r2SCAN+rVV10 run on bare (001) surface of monoclinic HfO2, surface O atom (bonded to 2 Hf, and to Zn of the adsorbate; level with the adsorbate-free surface's top heavy atom; one of 2 alike) beside intact adsorbed ZnEt2, adsorbate coverage of 0.95 per nm² (remark: the surface is metastable, as it has a lower form) finished: shortest O–Hf bond = 2.01 Å, longest O-Hf bond distance = 2.12 Å, distance from surface O to the bonded Zn atom of the adsorbate = 2.05 Å